First-principles data

gas-phase reaction [BCl2(NMe2)]2 → 2 BCl2(NMe2) by PBE0-D3(BJ) (remark: not checked against measurements) -> dissociation enthalpy at 298 K 59.4 kJ/mol, reaction entropy at 298 K and 1 bar 236 J/(mol K)
gas-phase reaction [BCl2(OiPr)]2 → 2 BCl2(OiPr) by r2SCAN-D4//PBE0-D3(BJ) (remark: not checked against measurements) -> dissociation enthalpy at 298 K 31.8 kJ/mol
gas-phase reaction [InCl2(NH2)]2 → 2 InCl2(NH2) by ωB97M-V//PBE0-D3(BJ) (remark: not checked against measurements) -> dissociation enthalpy at 298 K 240.3 kJ/mol, Gibbs energy of reaction at 298 K and 1 bar 175 kJ/mol, Gibbs energy of reaction at 500 K and 1 bar 128 kJ/mol, Gibbs energy of reaction at 700 K and 1 bar 80 kJ/mol
gas-phase reaction Ru3F15 → 3 RuF5 by PBE0-D3(BJ) (remark: not checked against measurements; a ground state's spin is unsure) -> dissociation enthalpy at 298 K 297.1 kJ/mol, reaction entropy at 298 K and 1 bar 397 J/(mol K)
gas-phase reaction [ScH3]2 → 2 ScH3 by ωB97M(2)//PBE0-D3(BJ) (remark: not checked against measurements) -> dissociation enthalpy at 298 K 257.3 kJ/mol
gas-phase reaction Zr2Cl8 → 2 ZrCl4 by PBE0-D3(BJ) (remark: not checked against measurements) -> dissociation enthalpy at 298 K 39.1 kJ/mol, reaction entropy at 298 K and 1 bar 151 J/(mol K)
gas-phase reaction Rh2Cl2(PF3)4 → 2 RhCl(PF3)2 by CCSD(T)//PBE0-D3(BJ) (remark: not checked against measurements) -> dissociation enthalpy at 298 K 237.9 kJ/mol
gas-phase reaction [AlMe2F]2 → 2 AlMe2F by CCSD(T)//PBE0-D3(BJ) -> dissociation enthalpy at 298 K 186.5 kJ/mol
gas-phase reaction [InMe2(OiPr)]2 → 2 InMe2(OiPr) by ωB97M-V//PBE0-D3(BJ) (remark: not checked against measurements) -> dissociation enthalpy at 298 K 217.4 kJ/mol, Gibbs energy of reaction at 298 K and 1 bar 151 kJ/mol, Gibbs energy of reaction at 500 K and 1 bar 105 kJ/mol, Gibbs energy of reaction at 700 K and 1 bar 60 kJ/mol
gas-phase reaction [ZrBr4]2 → 2 ZrBr4 by r2SCAN-D4//PBE0-D3(BJ) (remark: not checked against measurements) -> dissociation enthalpy at 298 K 22.7 kJ/mol
the gas-phase reaction [BH2(NEt2)]2 → 2 BH2(NEt2) by PBE0-D3(BJ) (remark: not checked against measurements) -> dissociation enthalpy at 298 K 92.4 kJ/mol, reaction entropy at 298 K and 1 bar 229 J/(mol K)
gas-phase reaction [Mg(NEtMe)2]2 → 2 Mg(NEtMe)2 by ωB97M-V//PBE0-D3(BJ) (remark: not checked against measurements) -> dissociation enthalpy at 298 K 252.6 kJ/mol, Gibbs energy of reaction at 298 K and 1 bar 190 kJ/mol, Gibbs energy of reaction at 500 K and 1 bar 146 kJ/mol, Gibbs energy of reaction at 700 K and 1 bar 103 kJ/mol
gas-phase reaction [GaMe2(NEt2)]2 → 2 GaMe2(NEt2) by r2SCAN-D4//PBE0-D3(BJ) (remark: not checked against measurements) -> dissociation enthalpy at 298 K 183.6 kJ/mol
gas-phase reaction [Bi(OMe)3]2 → 2 Bi(OMe)3 by r2SCAN-D4//PBE0-D3(BJ) (remark: not checked against measurements) -> dissociation enthalpy at 298 K 81.9 kJ/mol
gas-phase reaction [GaMe2(OtBu)]2 → 2 GaMe2(OtBu) by r2SCAN-D4//PBE0-D3(BJ) (remark: not checked against measurements) -> dissociation enthalpy at 298 K 198.7 kJ/mol
gas-phase reaction [CoBr2]2 → 2 CoBr2 by r2SCAN-D4//PBE0-D3(BJ) (remark: not checked against measurements; a ground state's spin is unsure) -> dissociation enthalpy at 298 K 124.7 kJ/mol
the gas-phase reaction Ta2(CH3O)10 → 2 Ta(CH3O)5 by optB88-vdW//PBE0-D3(BJ) (remark: not checked against measurements) -> dissociation enthalpy at 298 K 150.3 kJ/mol
the gas-phase reaction [BCl2(NEt2)]2 → 2 BCl2(NEt2) by ωB97M-V//PBE0-D3(BJ) (remark: not checked against measurements) -> dissociation enthalpy at 298 K 46.2 kJ/mol, Gibbs energy of reaction at 298 K and 1 bar -29 kJ/mol, Gibbs energy of reaction at 500 K and 1 bar -77 kJ/mol, Gibbs energy of reaction at 700 K and 1 bar -122 kJ/mol
gas-phase reaction [Ga(NEt2)]2 → 2 Ga(NEt2) by ωB97M-V//PBE0-D3(BJ) (remark: not checked against measurements) -> dissociation enthalpy at 298 K 77.9 kJ/mol, Gibbs energy of reaction at 298 K and 1 bar 25 kJ/mol, Gibbs energy of reaction at 500 K and 1 bar -14 kJ/mol, Gibbs energy of reaction at 700 K and 1 bar -52 kJ/mol
gas-phase reaction [Li(NMe2)]2 → 2 Li(NMe2) by CCSD(T)//PBE0-D3(BJ) (remark: not checked against measurements) -> dissociation enthalpy at 298 K 232.9 kJ/mol
gas-phase reaction [GaHMe2]2 → 2 GaHMe2 by PBE0-D3(BJ) (remark: not checked against measurements) -> dissociation enthalpy at 298 K 104.3 kJ/mol, reaction entropy at 298 K and 1 bar 184 J/(mol K)
gas-phase reaction [B(NH2)3]2 → 2 B(NH2)3 by ωB97M(2)//PBE0-D3(BJ) (remark: not checked against measurements; the dimer is a loose pair) -> dissociation enthalpy at 298 K 14.2 kJ/mol
gas-phase reaction [Zn(iPr)2]2 → 2 Zn(iPr)2 by ωB97M(2)//PBE0-D3(BJ) (remark: not checked against measurements; the dimer is a loose pair) -> dissociation enthalpy at 298 K 33.4 kJ/mol
gas-phase reaction [Sc(vinyl)3]2 → 2 Sc(vinyl)3 by PBE0-D3(BJ) (remark: not checked against measurements) -> dissociation enthalpy at 298 K 177.1 kJ/mol, reaction entropy at 298 K and 1 bar 224 J/(mol K)